DFT results

Calculations on the gas-phase DI process e⁻ + Ni(C2H4)(CO) → 2e⁻ + Ni(CO)⁺ + C2H4 with r2SCAN-D4//ωB97X-D3(BJ) (remark: not checked against measurements) yield a thermochemical threshold Eth(0 K) of 10.05 eV.

With ωB97M-V//ωB97X-D3(BJ), we obtain for the gas-phase dissociative electron attachment e⁻ + GeBr2I → GeBr2⁻ + I (remark: not checked against measurements) a thermochemical threshold Eth(0 K) of -0.86 eV.